Computed values

the reaction Al(CH3)I2* → Al(CH3)I* + I* on Al-terminated θ-CuAl2(001) was studied in harmonic transition-state theory on rev-vdW-DF2 (remark: this method missed its lab check on barriers), where its log10 of the rate constant of the forward reaction in s⁻¹ at 200 °C equals 10.7, its log10 of the rate constant of the forward reaction in s⁻¹ at 300 °C equals 11.1, its log10 of the rate constant of the forward reaction in s⁻¹ at 400 °C equals 11.4, its log10 of the reverse rate constant in s⁻¹ at 300 °C, per site at unit coverages equals 11.2 and its common logarithm of the reaction probability per molecule striking the surface from the gas at 300 °C equals 0.0. Within HSE06 (relaxed in HSE06), interstitial H in amorphous In-Ga oxide (In:Ga = 1:1) (mean over sites) (remark: a learned potential made the glass; not checked against measurements; only 9 of 32 sites gave a value; in r2SCAN it would probably ionise first at some sites; a larger cell would probably lower r2SCAN's barrier at some sites) is found to have a smallest single-jump barrier for metal-bonded H to form a hydroxyl group, charge state -1 of 1.14 eV. B1-phase Al$_{0.67}$Sc$_{0.33}$N with Ga occupying 16.7% of cation sites (stress-free, Al$_{24}$Sc$_{16}$Ga$_8$N$_{48}$ SQS supercell, one configuration) was studied in r2SCAN+rVV10, where its effective number of nearest neighbors of Al equals 5.9, its average bond distance of Al to its bonded neighbors equals 2.072 Å, its effective number of nearest neighbors of Sc equals 5.9, its average bond distance of Sc to its bonded neighbors equals 2.170 Å, its effective number of nearest neighbors of Ga equals 5.8 and its average bond distance of Ga to its bonded neighbors equals 2.117 Å. the dissociation of adsorbed CH$_2$CCH$_2$ into adsorbed CH$_2$CCH and H on Mo(321) was studied in optB88-vdW//rev-vdW-DF2 (remark: not checked against measurements), where its ΔE$_{rxn}$ (species adsorbed separately) equals -0.81 eV. Within hybrid DFT (HSE06), a substitutional Au impurity at the Si site in beta-trisilicon tetranitride (P6$_3$/m) (global-minimum configuration found for each charge state) (remark: the supercell may bias an open shell's anisotropy; not checked against measurements) is found to have a dE_f/dε_∥ ((001) biaxial strain, tension positive, charge state -2, E$_F$ = E$_{VBM}$) of -334 meV/%, a strain sensitivity of the defect formation energy under [100] uniaxial tensile stress, signed minimum over orientations (q = -2, Fermi level at VBM) of -185 meV/% and a max. dE_f/dε over orientations (uniaxial stress ∥ [100], tensile ε > 0, q = -2, E$_F$ = E$_{VBM}$) of 4 meV/%. Within DFT (r2SCAN), a Zn atom (bonded to 5 O at 1.98 to 2.24 Å) in amorphous InZnO_x (In/Zn = 5/1) (defect-free quenched configuration #1) (remark: such values missed their lab check; a learned potential made the glass) is found to have a QCC C_Q for Zn-67 of -18.5 MHz and an asymmetry parameter η of the electric field gradient tensor of 0.55. Within r2SCAN+rVV10, the reaction O-H* + HfCp(NMe2)3 → O-Hf(C5H5)(NMe2)2* + HNMe2 (HfCp(NMe2)3 = (cyclopentadienyl)tris(dimethylamido)hafnium) at a full inhibitor layer of bis(dimethylamino)dimethylsilane (bound by SiMe2(NMe2)2 + H* → SiC4H12N* + C2H7N; 1.7 per nm²) on a-HfO$_2$ (6.7 OH/nm²) (surface cell area 1.19 nm²) (remark: not checked against measurements; one patch of a glass that a learned potential made) is found to have a transition-state energy relative to the separated reactants of 1.08 eV, an activation barrier relative to the adsorbed state of 1.87 eV and a ΔE‡ shift of the TS level by the inhibitor (inhibited − uninhibited, best site on each) of 2.81 eV. A Zn atom (with a share of the trapped electrons; neighbours O at 2.01, 2.01 and 2.22 Å; nearest metal Ga at 2.48 Å; 3.75 Å from the defect) at interstitial H (charge -1; as a hydroxyl; nearest metals Ga at 2.4 Å, Ga at 2.5 Å, Zn at 2.8 Å, Ga at 2.9 Å and Ga at 3.1 Å) in glassy InGaZnO$_4$ was studied in DFT (r2SCAN) (remark: a learned potential made the glass; metals trap two of the electrons, and in HSE06 such forms are almost never as stable as charge +1), where its excess s-electron population in the atomic sphere over that of the same atom in the absence of the defect equals 0.07. Within DFT-PBEsol, Mn substituting for Ru at the RuAl(110)/Ti-terminated TiN(111) coincidence interface (1.64 nm² of interface per solute atom, surface cell ratio 13:21, relative rotation 11.3°, residual TiN strain 1.7% / -1.2%) (remark: the same calculation in r2SCAN missed its lab check; an idealized interface, with no sites tried inside the TiN; the conductor would break within itself first) is found to have a Rice-Wang change in work of separation per solute atom, solute on the RuAl fracture surface (negative if embrittling) of -0.41 eV. An O atom (bonded to 3 In and 1 Zn; 2.91 Å from the defect) at interstitial H (charge +1; as a hydroxyl; nearest metals In at 2.5 Å, In at 2.5 Å, In at 3.0 Å, In at 3.0 Å and In at 3.0 Å) in amorphous In-Ga-Zn-O (In:Ga:Zn = 5:1:3) was studied in LAK on r2SCAN geometries (remark: such values missed their lab check; a learned potential made the glass), where its ¹⁷O C_Q equals 2.43 MHz. an N dangling bond (backed by three Ga) near the interface of Al2O3 on GaN(0001) (1.0 Å into the GaN from interface 2, the N face, (000-1), of GaN against Al2O3, total charge +1, reaction: among the atoms of N-H + H on an anion, a step that breaks N-H, O-H, Al-O, Al-O and Al-O and forms N-H, O-Al and O-H) was studied in DFT (r2SCAN) (remark: one path at one site in one model; a more direct path may be much lower; more than one step, with one saddle converged; the reactants have a lower arrangement; only H's modes are counted; not checked against measurements), where its ΔE$_{ZPE}$‡ (forward, H) equals -0.153 eV, its zero-point energy contribution to the forward reaction barrier for deuterium equals -0.109 eV, its zero-point vibrational energy correction to the reverse activation barrier, ordinary hydrogen (¹H) equals -0.156 eV, its ΔZPE of the reverse barrier with deuterium equals -0.111 eV, its zero-point energy correction to the reaction energy, with hydrogen equals 0.003 eV and its change in reaction energy due to zero-point energy, deuterated equals 0.002 eV. Within r2SCAN+rVV10, one Ar atom in borophosphosilicate glass with three B and two P to 14 Si (modelled as Si28B6P4O75) (at one cell's bottleneck, in a ring of 5 Si, 3 B, 2 P and 10 O atoms, centred 1.95 Å from the nearest atom of the undisturbed glass, closest contact Ar to B 2.56 Å) (remark: not checked against measurements; the glass is a bond-switching model) is found to have an overall permeation barrier along the optimal minimum-energy path (MEP) through the glass, referenced to the isolated gas species of 1.15 eV, a diffusion activation energy E$_D$ (maximum along the most favourable pathway through the glass, measured from the most stable site) of 1.41 eV and a ΔZPE (permeation barrier) of 0.02 eV. Within rev-vdW-DF2//r2SCAN+rVV10, the reaction H(surface) + HI(g) → I(surface) + H2(g) on I-exchanged Ge(111):H (one H per top Ge atom) with 0.8 H per nm² converted to I (1.25 nm² supercell) (remark: r2SCAN+rVV10 missed its lab check on metals) is found to have a mean ΔE$_{rxn}$ from zero up to this coverage of -1.09 eV. an N vacancy near the interface of a SiO$_2$ layer on top of Si$_3$N$_4$ (site in the amorphous Si$_3$N$_4$ film, 5.0 Å off interface 2, CN = 3 (Si)) was studied in hybrid DFT (HSE06) (remark: one site in one model; a metastable level; this method missed its lab check), where its defect level (+1/0) above E$_V$ of a-Si$_3$N$_4$ equals 2.02 eV, its depth of the (+1/0) defect level below the conduction band edge of amorphous Si$_3$N$_4$ equals 2.43 eV, its defect level (+1/0) above E$_V$ of a-SiO$_2$ equals 4.36 eV and its depth of the (+1/0) defect level below the conduction band edge of amorphous SiO$_2$ equals 3.12 eV. Within binary-encounter-Bethe (BEB) theory on Hartree-Fock orbitals with an ωB97M-V threshold, gaseous SnH3(SMe) (name: trihydrido(methanethiolato)tin) (remark: not checked against measurements) is found to have a total ionisation cross section σ$_{ion}$ for 70 eV electrons of 11.8 Å², a total ionisation cross section σ$_{ion}$ for 100 eV electrons of 11.0 Å², a total ionisation cross section σ$_{ion}$ for 200 eV electrons of 8.18 Å², a total ionisation cross section σ$_{ion}$ for 500 eV electrons of 4.56 Å² and a total ionisation cross section σ$_{ion}$ for 1000 eV electrons of 2.71 Å². A substitutional Li impurity at the Al site in wurtzite aluminium nitride was studied in hybrid DFT (HSE06) (remark: a charge may not be stable), where its highest stable defect charge state equals 4 e. Within transition-state theory on HSE06-D3(BJ)//r2SCAN+rVV10, the reaction Ge (adatom) + Si (top layer) → Ge (top layer) + Si (adatom) (an adatom's exchange into the top layer) on clean Si(001)-(2×1) surface, ε$_{xx}$ = ε$_{yy}$ = −3.0% (2.22 nm² supercell) (remark: not checked against measurements; a spin crossing wasn't calculated; a structure isn't fully relaxed; its electronic state is in doubt) is found to have a decadic logarithm of the kinetic constant for passing over the barrier, k in s⁻¹, at 400 °C of 2.6, a decadic logarithm of the kinetic constant for passing over the barrier, k in s⁻¹, at 600 °C of 5.0, a decadic logarithm of the kinetic constant for passing over the barrier, k in s⁻¹, at 800 °C of 6.5 and a decadic logarithm of the kinetic constant for passing over the barrier, k in s⁻¹, at 1000 °C of 7.6. GaAs (F-43m) with Be on 3.7% of the Ga sites (8.1×10²⁰ cm⁻³) (periodic array of neutral dopants, at the undoped r2SCAN lattice, no spin-orbit coupling) was studied in LAK on r2SCAN geometries (remark: not checked against measurements), where its p/N$_A$ equals 1. Within ωB97M-V without VV10//ωB97X-D3(BJ), gaseous TaBr (name: tantalum monobromide) (remark: a ground state's spin is unsure) is found to have a permanent dipole moment (PDM) of 1.79 D. Within DFT (r2SCAN), an O atom (bonded to 1 In, 1 Ga and 1 Zn; 2.88 Å from the defect) at an O vacancy holding two H (charge 0; as two H on metals; the missing O was bonded to 2 In, 1 Ga and 1 Zn; nearest metals In at 1.6 Å, Ga at 1.8 Å, Zn at 2.7 Å, In at 3.3 Å and Ga at 3.8 Å) in amorphous In-Ga-Zn-O (In:Ga:Zn = 1:3:2) (remark: not checked against measurements; a learned potential made the glass; the structure isn't a minimum in HSE06; includes a lasting rearrangement of the glass; with the core hole its sign may differ) is found to have a ΔE$_B$(O 1s, initial state) with respect to the pristine-film O average of 0.14 eV and an initial-state O 1s core-level binding energy shift relative to the same atom in the defect-free structure of 0.12 eV. Within ωB97M-V//ωB97X-D3(BJ), the dissociation of Al(SH)$_2$⁺ into Al(SH)⁺ and SH in the gas phase (remark: not checked against measurements) is found to have a dissociation energy D_0 of 3.65 eV. Within ωB97M-V without VV10//ωB97X-D3(BJ), gaseous SnCl2(OtBu) (name: (tert-butoxo)dichlorotin) (remark: not checked against measurements) is found to have a mean static electronic polarisability of 18.7 Å3. a HI adsorbate on γ-phase TiAl(110) with Al termination was studied in r2SCAN+rVV10//rev-vdW-DF2 (remark: the same calculation in rev-vdW-DF2 missed its lab check on binding energies; the slab's lower magnetic state isn't used), where its harmonic ΔG$_{ads}$ at 200 °C, 10 Pa equals 0.76 eV, its harmonic ΔG$_{ads}$ at 300 °C, 10 Pa equals 0.97 eV and its harmonic ΔG$_{ads}$ at 400 °C, 10 Pa equals 1.18 eV. A surface Ir atom (bonded to 9 Ir, and to O of the adsorbate; 1.2 Å below the adsorbate-free surface's top heavy atom) beside intact adsorbed O2 on Ir(111)-(2×2)-O (θ = 1/4, fcc sites) (at a coverage of 0.98/nm²) was studied in PBEsol ΔSCF on r2SCAN+rVV10 geometries, where its BE(Ir 4f7/2) relative to the Fermi edge with single-line experimental calibration equals 60.61 eV and its iridium 4f7/2 core-electron binding energy shift (ΔCEBE) from the same level in the substrate equals -0.19 eV. Ti-adsorbed Si-terminated CoSi$_2$(111) surface of the fluorite phase, 1 Ti atom per cell (termination with the outermost layer 0.77 Å above the (Co) layer beneath it, 147 Å² surface supercell) was studied in DFT (r2SCAN), where its mean Co–Ti bond distance across the interface between added atoms and substrate equals 2.57 Å and its mean Si–Ti bond distance across the interface between added atoms and substrate equals 2.49 Å. An O atom (bonded to 1 In and 3 Zn at 1.88 to 2.15 Å) in amorphous In-Ga-Zn-O (In:Ga:Zn = 1:2:1) (defect-free quenched configuration #2) was studied in HSE06 on r2SCAN geometries (remark: such values missed their lab check; a learned potential made the glass; the sign means little, as η is near 1), where its ¹⁷O C_Q equals -1.77 MHz. Within DFT (r2SCAN), interstitial H at the coincidence interface of Al3Sc(111) with Si-terminated 3C-SiC(111) (solute at the most stable interstitial site, one per 1.16 nm², 4:13 coincidence cell, 13.9° rotation, SiC strained by 4.1% and 4.1%) (remark: not checked against measurements; an idealized interface, with no sites tried inside the SiC) is found to have a segregation energy from the Al$_3$Sc lattice interior, interstitial reference site (negative = stable segregation) of -0.96 eV. the gas-phase ligand exchange Pt(MeCp)(CH3)3 + AlI3 → Pt(MeCp)(CH3)2I + Al(CH3)I2 was studied in ωB97M-V//ωB97X-D3(BJ) (remark: not checked against measurements), where its enthalpy of reaction at 298 K equals 10.9 kJ mol⁻¹, its Gibbs free energy of reaction at 100 °C and 1 bar equals 6.4 kJ mol⁻¹, its Gibbs free energy of reaction at 200 °C and 1 bar equals 4.6 kJ mol⁻¹, its Gibbs free energy of reaction at 300 °C and 1 bar equals 2.7 kJ mol⁻¹ and its Gibbs free energy of reaction at 400 °C and 1 bar equals 0.7 kJ mol⁻¹. 4-atom W nucleus on a Ti(0001) substrate (most stable flat-lying geometry) was studied in DFT-PBEsol (remark: the program warned about an electronic state; the slab's magnetism may be an artefact), where its r$_{min}$(W-W) within the cluster equals 2.49 Å, its minimum distance to surface Ti atoms equals 2.46 Å, its cluster-projected net spin moment, Hirshfeld scheme equals 0.0 μ_B and its adhesion energy of the cluster to the support, without cluster relaxation energy (positive = attractive) equals 15.58 eV. Within rev-vdW-DF2, the dissociation of adsorbed CH$_2$NH into adsorbed CHNH and H on Ni(111) (remark: this method missed its lab check) is found to have an energy barrier for the surface reaction from the adsorbed initial state of 0.27 eV and a transition-state energy relative to the gas-phase reactant of -1.08 eV. A full inhibitor layer of methoxytrimethylsilane (bound by SiMe3(OMe) → SiC4H11O* + ½ H2) on Ru (0001), bare (grafting density 2.5 molecules/nm², 1.57 nm² simulation cell) was studied in RPBE//r2SCAN+rVV10 (remark: r2SCAN+rVV10 missed its lab check on layers' densities and losses; a molecule has in effect broken), where its total reaction energy of the layer divided by its number of molecules equals 0.91 eV and its ΔE for re-adding the most weakly bound molecule to the layer equals 1.33 eV. A substitutional Sc impurity at the Zn site in wurtzite zinc monoxide (defects of charge +1 at 1×10²⁰ cm⁻³, no scattering by free electrons or holes, mean over crystal directions) was studied in r2SCAN + T-matrix and Boltzmann transport (remark: this method missed its lab check on dopants that give free carriers; the defect's scattering is probably a little low), where its relative lowering of the 300 K lattice thermal conductivity equals 15 % and its defect contribution to the thermal resistivity at 300 K equals 3.6 m K/kW.